Simulation summary

| formula | symmetry | case | functional | remark | surface energy σ [J m-2] |
|---|---|---|---|---|---|
| YPd2Sn2(100) surface | P4/nmm, #129 | film 6.6 angstroms in thickness | r2SCAN+SOC | doubtful: it includes the strain energy of another functional's geometry | 1.06 |
| Mg2Y3In(10-10) surface | P-3m1, #164 | film 9.1 angstroms in thickness | rev-vdW-DF2 | doubtful: it includes the strain energy of another functional's geometry | 1.18 |
| Ni5Si(10-10) surface | P-62m, #189 | film 7.3 angstroms in thickness | r2SCAN | - | 2.61 |
| Cu2SnP2(11-20) surface | P-3m1, #164 | film 3.8 angstroms in thickness | PBEsol | - | 0.71 |